DFT results

According to MS2, LaCoH6 (R-3m) (biaxially strained by -0.5% in the (0001) plane) has an E_strained − E_unstrained of 0.289 meV atom⁻¹ and a ⟨σ∥⟩ (tension positive) of -0.991 GPa.
At the PET-MAD-S 1.6 (machine-learned potential) level, TaZrWSi6 (Fmm2) shows a Hill shear modulus of 123.0 GPa, a VRH-averaged elastic modulus E of 290.9 GPa, a Hill-averaged Poisson ratio of 0.183, a longitudinal wave speed cL in a polycrystal of 6.347 km s⁻¹, a transverse acoustic velocity vT in polycrystalline form of 3.953 km s⁻¹ and an elastic Debye temperature θD of 530.1 K.
According to DFT (PBEsol), As2GaN3 (P3m1) has a lowest zone-centre optic mode frequency (negative when imaginary) of -25.54 cm^-1.
At the PET-OMat-S (machine-learned potential) level, Nb2Au (I4/mcm) shows a compression modulus of 173 GPa.
At the optB88-vdW level, Y3LuSb2Te2 (Cm) shows a theoretical energy gap of 0.00 eV.
At the hybrid DFT (HSE06) level, ScLiSTe (R-3m) shows a theoretical Eg^dir of 2.522 eV.
According to vdW-DF3-opt1, KHI2 (I4/mcm) has a hole effective mass mh* harmonically averaged over directions of 0.706 mₑ, a Hill shear modulus of 6.86 GPa, a VRH-averaged elastic modulus E of 17.66 GPa, a second-order elastic constant C11 of 28.05 GPa and a second-order elastic constant C12 of 14.05 GPa.
According to DFT (PBEsol), MgCuN (P4_2/mmc) has a formation energy from the elements of -0.33 eV/atom.